Na2FeBr4 (space group Cmmm, #65) by HISS → calculated electronic band gap 5.12 eV
Ta3VPt4Al4 (space group P-43m, #215) by HSE → calculated electronic band gap 0.92 eV
CaLaSi2 (space group Cmcm) by HSE → calculated electronic band gap 0.00 eV
Mg2ZnC3N6 (space group C2/m, #12) by evGW@r2SCAN → calculated electronic band gap 6.01 eV
Gd3TiO (space group P-4m2, #115) by GGA-PBEsol (remark: doubtful) → calculated electronic band gap 0.00 eV
Fe3Cu4Ga (space group P4/mmm, #123) by HISS (remark: doubtful: the cell isn't fully relaxed) → calculated electronic band gap 0.00 eV
Na4OBrI (space group I4mm, #107) by HISS → calculated electronic band gap 4.25 eV
nickel phosphorus triselenide (space group C2/m, #12), biaxial ε_∥ = +1.2%, (001) plane by HSE12s (remark: not the ground state) → calculated electronic band gap 2.09 eV [experiment: unstrained NiPSe3 (C2/m): optical gap 1.2 eV]
CdCu2Zn2Se5 (space group R3m, #160) by r2SCAN+SOC → calculated electronic band gap 0.00 eV
In2Al2N3Sb (space group Cm, #8) by HISS+SOC → calculated electronic band gap 0.00 eV
Cd3Hg2S5 (space group I-4m2, #119) by HSE → calculated electronic band gap 1.38 eV
MgCd2ZnSO3 (space group Pm) by HSE12s → calculated electronic band gap 1.89 eV
MgZrIrAl (space group F-43m, #216), constrained to the MgZrIrIn lattice by r²SCAN → calculated electronic band gap 0.96 eV
Cs3RbTe2 (space group P-4m2) by HSE → calculated electronic band gap 2.51 eV
AgIn2SbS2 (space group I-4m2, #119) by SCAN → calculated electronic band gap 0.00 eV
YPtAuAg (space group I-4m2), +1% uniaxial strain along [001] by r²SCAN → calculated electronic band gap 0.00 eV